Simulation summary

optB86b-vdW run on tetragonal LuInV2O8 (I-4) finished: heat of formation = -2.69 eV per atom
LDA run on tetragonal Hf2ZrCuN (P4/mmm) finished: heat of formation = -0.87 eV per atom
RPA@PBEsol run on L21 HfCo2Ga (remark: doubtful: it includes the strain energy of another functional's geometry) finished: heat of formation = -0.44 eV per atom
HSE run on Sr3S2Se (P-3m1) finished: heat of formation = -2.29 eV per atom
SevenNet-l3i5 (machine-learned potential) run on hexagonal ordered Na0.5Li0.5O (P-6m2) finished: heat of formation = -1.04 eV per atom
HSE run on orthorhombic Ta7Mo (Cmmm) finished: heat of formation = -0.06 eV per atom
PET-OMat-S (machine-learned potential) run on rhombohedral InAl4N4As (R3m) finished: heat of formation = -0.70 eV per atom
r²SCAN run on monoclinic Cs2LiAg3F6 (C2) finished: heat of formation = -2.04 eV per atom
WC run on Zr2PdAu (Fm-3m) finished: heat of formation = -0.55 eV per atom
PET-OMat-S (machine-learned potential) run on monoclinic HfZrN2Se (C2/m) finished: heat of formation = -1.69 eV per atom
GGA-PBEsol run on CsLaS2 (R-3m) finished: heat of formation = -1.91 eV per atom
GGA-PBEsol run on rhombohedral RbBrF2 (R-3m) finished: heat of formation = -1.84 eV per atom
rSCAN run on trigonal NaInS2 (P3m1) (remark: doubtful: it includes the strain energy of another functional's geometry) finished: heat of formation = -1.04 eV per atom
HSE run on MoB3 (R-3m) (remark: doubtful: it includes the strain energy of another functional's geometry) finished: heat of formation = -0.34 eV per atom
r²SCAN+rVV10 run on trigonal In2SiSTe2 (P3m1) (remark: doubtful: it includes the strain energy of another functional's geometry) finished: heat of formation = -0.19 eV per atom
RPA@r²SCAN run on rhombohedral MgHfF6 (R-3) (remark: doubtful: it includes the strain energy of another functional's geometry) finished: heat of formation = -3.91 eV per atom
HSE run on trigonal Zr2Nb2VN5 (P3m1) (remark: doubtful: it includes the strain energy of another functional's geometry) finished: heat of formation = -1.24 eV per atom
GGA-PBEsol run on SrCaF2 (R-3m) finished: heat of formation = -2.90 eV per atom
GGA-PBEsol run on hexagonal CaAuGe (P6_3/mmc) finished: heat of formation = -0.69 eV per atom
GGA-PBEsol run on orthorhombic ordered Ga0.25Al0.75Sb0.75As0.25 (Pmm2) finished: heat of formation = -0.16 eV per atom
SG4 run on HfGaZn (Imma) finished: heat of formation = -0.42 eV per atom
MACE-MPA-0 (machine-learned potential) run on monoclinic KSePS (Cc) finished: heat of formation = -0.65 eV per atom
PET-OMat-S (machine-learned potential) run on tetragonal SrIn2Se4 (I422) finished: heat of formation = -0.96 eV per atom
OFR2 run on tetragonal HfAg2 (P4/nmm) finished: heat of formation = -0.05 eV per atom